DFT results

Q: What does transition-state theory on rev-vdW-DF2//r2SCAN+rVV10 give for the reaction [C4H10O3Si]H* + HfCp(NMe2)3 → [C4H10O3Si]Hf(C5H5)(NMe2)2* + HNMe2 (HfCp(NMe2)3 = (cyclopentadienyl)tris(dimethylamido)hafnium) at a full inhibitor layer of butyltrihydroxysilane (bound by Si(nBu)(OH)3 → SiC4H11O3* + ½ H2; 5.1 per nm²), less one molecule per cell, on clean (0001) facet of Ru (at a gas pressure of 10 Pa, in a 1.57 nm² simulation cell) (remark: not checked against measurements; an unconfirmed saddle; the reference layer relaxed to a lower form; with estimated vibrations)?
A: The Arrhenius activation energy of the reaction from the adsorbed state (250 °C) is 1.32 eV, the log10 of the rate constant of the reaction from the adsorbed state in s⁻¹ (250 °C) is -4.4 and the log10 of the reaction probability per collision (250 °C) is -18.7.

Q: What does transition-state theory on ωB97M-V//r2SCAN+rVV10 give for the reaction HfCp(NMe2)3 → Hf(C5H5)(NMe2)2* + NMe2* (opening one of the surface's Si-O bonds; HfCp(NMe2)3 = (cyclopentadienyl)tris(dimethylamido)hafnium) on (101) face of α-cristobalite (SiO2) bearing 4.9 silicon–hydrogen bonds per square nanometer (at a gas pressure of 10 Pa, in a 1.63 nm² simulation cell) (remark: r2SCAN+rVV10 missed its lab check on sticking probabilities; a lower path may exist; with estimated vibrations)?
A: The log10 of the net rate per site in s⁻¹, ignoring competing reactions (150 °C) is -27.9, the log10 of the net rate per site in s⁻¹, ignoring competing reactions (250 °C) is -23.4, the log10 of the net rate per site in s⁻¹, ignoring competing reactions (350 °C) is -20.4 and the log10 of the net rate per site in s⁻¹, ignoring competing reactions (450 °C) is -18.1.

Q: What does optB88-vdW//r2SCAN+rVV10 give for the reaction [C8H17O3P]H* + MoO2Cl2 → [C8H17O3P]MoOCl2(OH)* at a full inhibitor layer of octylphosphonic acid (bound by OctPO3H2 → PC8H18O3* + ½ H2; 5.0 per nm²), less one molecule per cell, on TiN(100) (clean surface) (supercell area of 1.78 nm²) (remark: not checked against measurements; its electronic state is in doubt)?
A: The reaction energy (from the separated reactants to the adsorbed products) is -1.50 eV.

Task: estimate the optB88-vdW//r2SCAN+rVV10 result for tetrakis(ethylmethylamido)hafnium adsorbed on a full inhibitor layer of ethanol (bound by EtOH + OH* → C2H5O* + H2O; 5.9 per nm²), less one molecule per cell, on amorphous HfO2 with 6.7 OH per nm² (1.19 nm² cell) (remark: not checked against measurements; crowded by its periodic images; one patch of a glass that a learned potential made).
Answer: molecular adsorption energy (negative if bound) -1.32 eV

Task: estimate the transition-state theory on rev-vdW-DF2//r2SCAN+rVV10 result for the reaction Ru(PhEt)(Et-chd) → Ru(PhEt)* + Et-chd* (Ru(PhEt)(Et-chd) = (1-ethyl-1,4-cyclohexadiene)(ethylbenzene)ruthenium) at a full inhibitor layer of butanethiol (bound by BuSH → C4H9S* + ½ H2; 6.1 per nm²), less one molecule per cell, on clean (111) facet of Cu (at a gas pressure of 10 Pa, in a 1.48 nm² simulation cell) (remark: not checked against measurements; a surface atom is drawn up, over an unknown barrier; from a constrained structure, not a true saddle; its electronic state is in doubt; the final products' energy is unknown; the inhibitors move aside, over an unknown barrier; with estimated vibrations).
Answer: log10 of the net rate per site in s⁻¹, ignoring competing reactions (150 °C) -41.1, log10 of the net rate per site in s⁻¹, ignoring competing reactions (250 °C) -33.1 and log10 of the net rate per site in s⁻¹, ignoring competing reactions (350 °C) -27.7

Task: estimate the ωB97M-V//r2SCAN+rVV10 result for the reaction [C6H5N]H* + InCp → [C6H5N]In* + CpH (InCp = (cyclopentadienyl)indium) at a full inhibitor layer of aniline (bound by aniline + OH* → C6H6N* + H2O; 4.5 per nm²) on amorphous Al2O3 with 7.2 OH per nm² (1.11 nm² cell) (remark: not checked against measurements; from a constrained structure, not a true saddle; one patch of a glass that a learned potential made; the slab has a lower form).
Answer: transition-state energy (relative to the separated reactants) 3.44 eV and activation barrier (from the adsorbed state) 3.85 eV

Q: What does transition-state theory on optB88-vdW//r2SCAN+rVV10 give for the reaction WF6 → WF5* + F* at a full inhibitor layer of butanethiol (bound by BuSH → C4H9S* + ½ H2; 6.1 per nm²), less one molecule per cell, on clean (110) facet of W (at a gas pressure of 10 Pa, in a 1.48 nm² simulation cell) (remark: not checked against measurements; a lower path may exist; from a constrained structure, not a true saddle; the inhibitors move aside, over an unknown barrier; the reference layer relaxed to a lower form; the top may be a constrained point on the way into the layer; with estimated vibrations)?
A: The Arrhenius activation energy of the reaction from the adsorbed state (400 °C) is 1.05 eV, the log10 of the rate constant of the reaction from the adsorbed state in s⁻¹ (400 °C) is 6.6, the log10 of the reverse rate constant in s⁻¹ (400 °C) is 2.2 and the log10 of the forward rate per site in s⁻¹, ignoring the reverse reaction (400 °C) is 4.1.